{"formula": "SiC", "sg": "P63mc", "case": "Al on Si's site at the C core of the Frank partial of vacancy type, 4H polytype, Burgers vector 1/4[0001], line along ⟨11-20⟩, fault plane (0001), lowest core structure found, one defect per 12.3 Å of line", "xc": "r2SCAN", "remark": "this method missed its lab check in Si", "binding energy to the dislocation (positive = attractive) at a Fermi level 0.57 eV above the VBM [eV]": 1.45, "binding energy to the dislocation (positive = attractive) at a Fermi level 1.74 eV above the VBM [eV]": 0.81}
{"formula": "GaAs (gallium arsenide)", "sg": "F-43m, cubic", "case": "Be_Ga at the As core of the vacancy-type Frank partial, 1/3⟨111⟩ partial dislocation, line along ⟨110⟩, fault in the (111) plane, core configuration of lowest energy found, periodic images of the defect 16.0 Å apart along the line", "xc": "HSE06 on r²SCAN geometries", "remark": "the same calculation in r2SCAN missed its lab check in Si; includes the potential of a charged line, which depends on the cell", "binding energy to the dislocation (positive = attractive) at a Fermi level 0.26 eV above the VBM [eV]": 0.76, "binding energy to the dislocation (positive = attractive) at a Fermi level 1.22 eV above the VBM [eV]": 0.05}
{"formula": "Si", "sg": "Fd-3m", "case": "interstitial La at the perfect 60° dislocation, Burgers vector 1/2⟨110⟩, line along ⟨110⟩, glide plane (111), core structure: glide set, with a 5/7 ring and its core atoms paired along the line, one defect per 15.4 Å of line", "xc": "HSE06 on r²SCAN geometries", "remark": "the same calculation in r2SCAN missed its lab check", "dislocation binding energy of the defect with charge +1, positive if attractive [eV]": 4.17}
{"formula": "InP (indium phosphide)", "sg": "F-43m, cubic", "case": "Ni_In substitutional defect at a 30° Shockley partial with In core, Burgers vector 1/6⟨112⟩, line along ⟨110⟩, glide plane (111), core structure: glide set, with its core atoms paired along the line, one defect per 16.7 Å of line", "xc": "dielectric-dependent r²SCAN hybrid on r²SCAN geometries", "remark": "the same calculation in r2SCAN missed its lab check in Si", "dislocation binding energy (positive = attractive), EF at 65% of the gap above the VBM, charge 0 at the core and -1 in the bulk [eV]": 0.59}